Simulation summary

At the r2SCAN+rVV10 level, the band of the bend of OH bonded to Si (mixed with the Si-O stretch of OH bonded to Si; motion of the slab's own bonds; the 3rd highest in wavenumber of 3 such; one mode per cell) at the reacting site before the step O-Ru(C5H5)(CO)2* + H2O → O-Ru(OH)(CO)2* + CpH (earlier: RuCpEt(CO)2 binds at O-H and loses Et as C2H6) on α-cristobalite SiO2(101) with 4.9 single silanols per nm² (1.6 nm² cell) (remark: not checked against measurements) shows an infrared intensity per cell for polarization perpendicular to the surface of 33 km/mol.
According to binary-encounter-Bethe (BEB) theory on G0W0 levels//ωB97X-D3(BJ), gaseous BMe2(OCH2CF3) (name: dimethyl(2,2,2-trifluoroethoxy)borane) (remark: not checked against measurements) has a total EI cross section (100 eV) of 16.6 Å², a total EI cross section (200 eV) of 14.1 Å², a total EI cross section (500 eV) of 8.79 Å² and a total EI cross section (1000 eV) of 5.46 Å².